Q: What does hybrid DFT (HSE06) give for the point defect N(O) in scheelite hafnium germanate (remark: further charges may be stable)?
A: The (+3/+2) level relative to the valence band maximum is 1.03 eV, the (+3/+2) level's depth below the conduction band minimum is 5.21 eV, the (+2/+1) level relative to the valence band maximum is 1.50 eV, the (+2/+1) level's depth below the conduction band minimum is 4.74 eV, the (+1/0) level relative to the valence band maximum is 1.78 eV and the (+1/0) level's depth below the conduction band minimum is 4.47 eV.

Task: estimate the r²SCAN+rVV10 with HSE06 band edges result for the point defect Si(Se) in 2H-tungsten(IV) selenide.
Answer: unpaired electron count at charge 0 0.00, unpaired electron count at charge -1 1 and unpaired electron count at charge -2 0.00

Q: What does DFT (r2SCAN) give for a dilute Pt dopant in MgPd₅P (magnesium palladium phosphide) (P4/mmm, #123) (remark: it replaces Pd; with a chemical potential of -0.49 eV for the replaced atom)?
A: The solution enthalpy referenced to the pure solute element is -0.60 eV.

Task: estimate the PBE0 result for a nearest-neighbor v(O)–v(Hf) pair in monoclinic hafnium(IV) oxide (remark: the host may rearrange around v_Hf–v_O(0)).
Answer: (0/-2) level relative to the valence band maximum 2.05 eV

Q: What does hybrid DFT (HSE06) give for the (110) facet of Pb₇SnTe₈ (lead tin telluride) (Fm3̄m, #225) (a half layer of Pb₄Te₄ termination above Pb₃SnTe₄, from the bulk band edges)?
A: The ionization potential (IP) is 4.41 eV.

Q: What does DFT (r2SCAN) give for a dilute Mn solute in NiRhP (P4/nmm) (remark: it replaces Rh)?
A: The ΔH_sol at saturation is 0.56 eV, the solute misfit volume is 0.5 Å³ per solute atom and the solute magnetic moment is 3.0 Bohr magnetons.

Q: What does r²SCAN+rVV10 with HSE06 band edges give for the point defect Seᵢ in Rb₂AgAs₃Se₆ (P2₁/c, #14) (in the growth that favours it most) (remark: further charges may be stable)?
A: The formation energy in the 0 charge state with the Fermi level at the valence band maximum is 0.81 eV, the formation energy in the -1 charge state with the Fermi level at the valence band maximum is 2.18 eV and the formation energy in the -2 charge state with the Fermi level at the valence band maximum is 3.47 eV.

Task: estimate the r²SCAN+rVV10 result for the (010) facet of SnGe₃Te₄ (Pmn2₁, #31) (Ge termination above SnTe₄).
Answer: specific surface energy 0.31 J m-2